Simulation summary

With DFT (r2SCAN), we obtain for Sn segregated to the (21-31) twin boundary of hcp Ru (preferred segregation site, areal solute density 1/0.93 nm⁻²) a shortest Sn-Ru distance from the solute of 2.58 Å, a Bader charge of the Sn solute of 0.59 e and a Voronoi volume of the Sn solute of 17.1 Å³.